DFT results

| Crystal | Case | Functional | Remark | ΔE_init(Zr 3d) relative to the mean binding energy inside defect-free a-ZrO2 [eV] | Zr 3d CLS, screening part (ref. mean line inside defect-free a-ZrO2) [eV] |
|---|---|---|---|---|---|
| a-ZrO2/a-Al2O3 stack | Zr atom (bonded to 5 O at 2.05 to 2.42 Å; 2.4 Å from the defect's centre; 2.0 Å into the amorphous ZrO2 from the interface) at an O vacancy (charge +1; spin moment 1 μB; 3.1 Å into the amorphous ZrO2 from the interface) in a stack | PBEsol ΔSCF on HSE06 geometries | atoms' shifts narrowly missed their lab check; one small model of the interface; includes a wider rearrangement of the stack | -0.05 | -0.36 |